MACE-MPA-0 (machine-learned potential) predicts that Sr2Sb2O7 (Imma) (remark: without LO-TO splitting) has a highest optical phonon frequency at Γ of 738 cm^-1.

r2SCAN meta-GGA predicts that Ga2AlN3 (I-4m2) (-1.6% uniaxial strain along [110]) (remark: without LO-TO splitting) has a highest optical phonon frequency at Γ of 762 cm^-1.

r2SCAN meta-GGA gives HfTaNb7 (Cm) a DOS within ~0.4 eV of E_F of 1.340 states/eV per atom, a maximum phonon frequency at Γ (simulation cell) of 190.2 cm^-1 and a mixing energy relative to Ta2Nb7 and Hf2Nb7 in the C2/m structure of 6.577 meV per atom.

DFT (PBEsol) predicts that wurtzite ZnSe (P63mc) has a maximum phonon frequency at Γ (simulation cell) of 213.5 cm^-1.

DFT (PBEsol) gives CaMg3Ta2N6 (P1) a formation energy of -1.16 eV per atom.

HSE06 hybrid DFT predicts that Cd5HgZn2S8 (P3m1) (on the lattice of Cd5HgZn2Se8) has a calculated minimum direct band gap of 1.454 eV.

AFQMC gives Al2STe2 (Imm2) a cohesive energy (E_coh) of 3.772 eV per atom.

HISS predicts that Sn2MgO2Cl2 (C2/m) has a calculated electronic band gap of 3.31 eV.